{"compound": "bare amorphous InGaZnO4", "system": "surface Zn atom (bonded to 3 O, and to Cl of the adsorbate; 1.7 Å below the adsorbate-free surface's top heavy atom) beside reacted BCl3 (split into BCl2 (on O and Zn) and Cl (on Ga)), coverage 0.86 per nm²", "method": "r²SCAN ΔSCF on r²SCAN+rVV10 geometries", "remark": "its lab check passed, but had no case like this; one small patch, and a learned potential made the glass; its calibration, in a metal, may not carry over; other products may be lower", "Zn 2p3/2 core-electron binding energy (CEBE) from the adsorbate-free substrate's vacuum level on a scale anchored to one measured line [eV]": 1027.68}